First-principles data

r2SCAN ΔSCF on HSE06 geometries run on Al₀.₂₅Ga₀.₇₅N with Si₃N₄ films on its polar faces, N atom (bonded to 3 Ga at 1.84 to 1.85 Å; 0.0 Å from the defect's centre; 1.0 Å into the Al0.25Ga0.75N from the interface at the N face (000-1) of Al0.25Ga0.75N) at an N dangling bond (backed by three Ga) (charge -1; 1.0 Å into the Al0.25Ga0.75N from the interface at the N face (000-1) of Al0.25Ga0.75N) in a stack (remark: atoms' shifts narrowly missed their lab check; one small model of the interface) finished: N 1s BE shift vs. the same atom without the defect = -2.40 eV
HSE06-D3(BJ)//r2SCAN+rVV10 run on α-cristobalite SiO2(101) with 4.9 single silanols per nm², etch step (*NH)SiF(CH3)2 + HCl(g) → *NH2 + SiClF(CH3)2(g) (HCl breaking the last Si-N back bond), 1.63 nm² cell (remark: not checked against measurements) finished: E(separated products) − E(separated reactants) = -0.02 eV, reaction energy before product desorption (relative to isolated reactants) = -0.54 eV, E_des of the gaseous product = 0.52 eV
LAK on r2SCAN geometries run on non-crystalline In–Ga–Zn oxide with [In]:[Ga]:[Zn] = 1:3:6, Zn atom (bonded to 4 O at 1.93 to 2.19 Å), no defects, quench #5 (remark: such values missed their lab check; a learned potential made the glass) finished: ⁶⁷Zn C_Q = 25.3 MHz
DFT (PBEsol) run on β-Si3N4(0001) with 6.0 NH2 and 6.0 NH per nm², band of the bend of NH bonded to Mo and N (mixed with the motion of the slab's own bonds; the lower in wavenumber of 2 such; 2 modes per cell) at the reacting site after the step N-MoF5* + N2H4 → N-MoF4(NHNH2)* + HF (earlier: MoF6 binds at N-H and loses F as HF; one surface proton had also moved), 1.5 nm² cell (remark: not checked against measurements; the product may have lower forms; less sure, as it couples to atoms that were held; rough, from few k-points) finished: integrated IR absorption intensity per cell, summed over both in-plane polarisations = 53 km/mol